Calculations on PuRbCsO2Br4 in Cm with DFT-PBEsol yield a density ρ of 4.866 g/cm3, an avg. NN distance r_NN of 2.592 Å, a lattice constant a of 12.02 Å, a cell parameter along the b axis of 7.850 Å, a lattice constant c of 5.986 Å and a β (conventional cell) of 100.4 degrees.
Calculations on Au2AsPO8 in P-4 with hybrid DFT (HSE06) yield a density ρ of 6.534 g/cm3, an avg. NN distance r_NN of 1.680 Å, a lattice constant a of 5.977 Å, a lattice constant c of 4.466 Å, a mean interatomic distance between arsenic and its 4 nearest neighbouring atoms of 1.698 Å and a mean interatomic distance between phosphorus and its 4 nearest neighbouring atoms of 1.544 Å.
With DFT (r2SCAN), we obtain for Sn3GeC4 in Cm a density ρ of 4.689 g/cm3, an avg. NN distance r_NN of 1.738 Å, a lattice constant a of 9.040 Å, a cell parameter along the b axis of 7.055 Å, a lattice constant c of 5.765 Å and a β (conventional cell) of 113.3 degrees.
With DFT (r2SCAN), we obtain for GaRu2Ni2Y4 in Cm a density ρ of 6.873 g/cm3, an avg. NN distance r_NN of 2.650 Å, a lattice constant a of 10.33 Å, a cell parameter along the b axis of 4.088 Å, a lattice constant c of 9.103 Å and a β (conventional cell) of 110.5 degrees.
Calculations on Os4SiGe3 in R3 with hybrid DFT (HSE06) yield a density ρ of 14.62 g/cm3, an avg. NN distance r_NN of 2.411 Å, a lattice constant a of 6.899 Å, a lattice constant c of 8.323 Å, a mean interatomic distance between germanium and its 4 nearest neighbouring atoms of 2.459 Å and a mean interatomic distance between silicon and its 4 nearest neighbouring atoms of 2.408 Å.
With DFT-PBEsol, we obtain for AlGaNa2O4 in I-4 a density ρ of 3.404 g/cm3, an avg. NN distance r_NN of 1.925 Å, a lattice constant a of 5.105 Å, a lattice constant c of 7.737 Å and a mean interatomic distance between sodium and its 4 nearest neighbouring atoms of 2.338 Å.
With hybrid DFT (HSE06), we obtain for Au2Y2Sr2SeS5 in Pm a density ρ of 5.663 g/cm3, an avg. NN distance r_NN of 2.694 Å, a lattice constant a of 8.280 Å, a cell parameter along the b axis of 4.028 Å, a lattice constant c of 8.943 Å and a β (conventional cell) of 104.2 degrees.
With DFT (r2SCAN), we obtain for Au5Cr3 in Cmmm (remark: not the ground state) a density ρ of 13.88 g/cm3, an avg. NN distance r_NN of 2.783 Å, a lattice constant a of 7.405 Å, a cell parameter along the b axis of 8.499 Å, a lattice constant c of 4.337 Å and a mean interatomic distance between gold and its 12 nearest neighbouring atoms of 2.908 Å.
With DFT (r2SCAN), we obtain for Mo2MgCaO8 in P2 a density ρ of 4.460 g/cm3, an avg. NN distance r_NN of 1.876 Å, a mean interatomic distance between magnesium and its 6 nearest neighbouring atoms of 2.159 Å and a mean interatomic distance between calcium and its 6 nearest neighbouring atoms of 2.306 Å.
With DFT-PBEsol, we obtain for Ni2Al2Co2TaTi in Cm a density ρ of 8.489 g/cm3, an avg. NN distance r_NN of 2.498 Å, a lattice constant a of 7.353 Å, a cell parameter along the b axis of 7.242 Å, a lattice constant c of 8.400 Å and a β (conventional cell) of 115.0 degrees.
Calculations on TiBaAsPO8 in P3 with DFT (r2SCAN) yield a density ρ of 4.168 g/cm3, an avg. NN distance r_NN of 1.747 Å, a lattice constant a of 5.023 Å, a lattice constant c of 7.640 Å and a mean interatomic distance between phosphorus and its 4 nearest neighbouring atoms of 1.536 Å.
Calculations on PtMo3Se4Te4 in R3m with DFT (r2SCAN) yield a density ρ of 7.572 g/cm3, an avg. NN distance r_NN of 2.575 Å, a lattice constant a of 7.290 Å, a lattice constant c of 18.72 Å and a mean interatomic distance between selenium and its 3 nearest neighbouring atoms of 2.501 Å.
Calculations on Sn2CoCe2La4 in Amm2 with DFT-PBEsol yield a density ρ of 7.501 g/cm3, an avg. NN distance r_NN of 3.059 Å, a lattice constant a of 4.073 Å, a cell parameter along the b axis of 14.67 Å, a lattice constant c of 8.388 Å and a mean interatomic distance between lanthanum and its 2 nearest neighbouring atoms of 2.948 Å.
With DFT (r2SCAN), we obtain for TiNb3Mo2Al4 in P1 a density ρ of 6.394 g/cm3, an avg. NN distance r_NN of 2.671 Å, a lattice constant a of 5.308 Å, a cell parameter along the b axis of 5.310 Å, a lattice constant c of 6.946 Å and a mean interatomic distance between titanium and its 14 nearest neighbouring atoms of 2.949 Å.
With DFT (r2SCAN), we obtain for CuCd3Ti8 in C2/m a density ρ of 6.199 g/cm3, an avg. NN distance r_NN of 2.810 Å, a lattice constant a of 8.033 Å, a cell parameter along the b axis of 8.005 Å, a lattice constant c of 6.830 Å and a β (conventional cell) of 107.1 degrees.
Calculations on Nb4Ru8LiIn3 in Pm-3m with DFT (r2SCAN) yield a density ρ of 10.21 g/cm3, an avg. NN distance r_NN of 2.701 Å, a lattice constant a of 6.291 Å, a mean interatomic distance between lithium and its 8 nearest neighbouring atoms of 2.678 Å and a mean interatomic distance between indium and its 8 nearest neighbouring atoms of 2.740 Å.
With DFT (r2SCAN), we obtain for CaSrPb2Te4 in P2/m a density ρ of 6.186 g/cm3, an avg. NN distance r_NN of 3.262 Å, a lattice constant a of 8.023 Å, a cell parameter along the b axis of 4.633 Å, a lattice constant c of 8.056 Å and a β (conventional cell) of 109.4 degrees.
With r2SCAN+rVV10, we obtain for Nb2ZrHfSe6Te2 in Pm a density ρ of 6.618 g/cm3, an avg. NN distance r_NN of 2.658 Å, a lattice constant a of 6.359 Å, a cell parameter along the b axis of 3.664 Å, a lattice constant c of 12.76 Å and a β (conventional cell) of 90.10 degrees.
Calculations on Ge2SbPTe6 in Pm with r2SCAN+rVV10 yield a density ρ of 6.186 g/cm3, an avg. NN distance r_NN of 2.816 Å, a lattice constant a of 6.922 Å, a cell parameter along the b axis of 4.046 Å, a lattice constant c of 10.20 Å and a β (conventional cell) of 90.37 degrees.
Calculations on GaAlIn4F12 in C2/m with DFT (r2SCAN) yield a density ρ of 5.113 g/cm3, an avg. NN distance r_NN of 1.907 Å, a lattice constant a of 9.893 Å, a cell parameter along the b axis of 7.199 Å, a lattice constant c of 7.921 Å and a β (conventional cell) of 115.5 degrees.
With DFT (r2SCAN), we obtain for YIn2Sc3Pd6 in Immm a density ρ of 8.319 g/cm3, an avg. NN distance r_NN of 2.820 Å, a lattice constant a of 4.706 Å, a cell parameter along the b axis of 6.582 Å, a lattice constant c of 14.07 Å and a mean interatomic distance between indium and its 8 nearest neighbouring atoms of 2.883 Å.
Calculations on Mg2Sr3BaS4Br4 in Amm2 with hybrid DFT (HSE06) yield a density ρ of 3.838 g/cm3, an avg. NN distance r_NN of 2.781 Å, a lattice constant a of 6.958 Å, a cell parameter along the b axis of 6.957 Å, a lattice constant c of 16.03 Å and a mean interatomic distance between barium and its 14 nearest neighbouring atoms of 3.594 Å.
With DFT (r2SCAN), we obtain for Fe3LaCa2O9 in P-3m1 a density ρ of 5.334 g/cm3, an avg. NN distance r_NN of 2.053 Å, a lattice constant a of 5.379 Å, a lattice constant c of 6.592 Å and a mean interatomic distance between calcium and its 12 nearest neighbouring atoms of 2.694 Å.
Calculations on GaAlCu3Y2 in Cm with DFT (r2SCAN) yield a density ρ of 6.130 g/cm3, an avg. NN distance r_NN of 2.601 Å, a lattice constant a of 10.42 Å, a cell parameter along the b axis of 4.123 Å, a lattice constant c of 6.449 Å and a β (conventional cell) of 114.6 degrees.